HSE06+SOC predicts that electrons in Cu2ZrSeS2 in C2/m has a Seebeck coefficient at 900 K (doping 1e+18 per cm³) of -629 μV/K, a Seebeck coefficient at 900 K (doping 1e+19 per cm³) of -435 μV/K, a Seebeck coefficient at 900 K (doping 1e+20 per cm³) of -242 μV/K and a Seebeck coefficient at 900 K (doping 1e+21 per cm³) of -65 μV/K.
HSE06+SOC predicts that conduction-band electrons in monoclinic pentasodium triphosphate in C2/c, monoclinic has a Seebeck coefficient at 900 K (doping 1e+18 per cm³) of -549 μV/K, a Seebeck coefficient at 900 K (doping 1e+19 per cm³) of -352 μV/K and a Seebeck coefficient at 900 K (doping 1e+20 per cm³) of -166 μV/K.